Computed values

MACE-MPA-0 (machine-learned potential) run on Na₂Zn in I4/mcm (remark: doubtful: it relaxed to a cell whose proportions differ from the given one's by over 8%) finished: min. optical phonon freq. at Γ (imag. as negative) = 64.21 cm⁻¹
GGA-PBE run on Cu₃TeS₃Cl in R3m, (10-10) biaxial strain, ε_∥ = -2.4%, ε_⊥ = 0 finished: min. optical phonon freq. at Γ (imag. as negative) = 47.50 cm⁻¹
rigid-ion Morse (force field) run on titanium orthosilicate in P2 finished: min. optical phonon freq. at Γ (imag. as negative) = 32.23 cm⁻¹
GGA-PBE run on GaAl₂N₃ in P3m1 finished: min. optical phonon freq. at Γ (imag. as negative) = 163.4 cm⁻¹